DFT results

gaseous SnF4(C2H4) (name: (ethylene)tetrafluorotin) was studied in ωB97M-V//ωB97X-D3(BJ), where its Sn 5s weight in the excess-electron MO of the fragmented anion equals 47 %, its F 2p weight in the excess-electron MO of the fragmented anion equals 33 %, its Sn 5p weight in the excess-electron MO of the fragmented anion equals 14 %, its excess-electron orbital weight outside the occupied shells of the isolated atoms (dissociated anion) equals 4 % and its square root of the mean-square radius of the fragmented anion's excess-electron orbital equals 1.8 angstrom.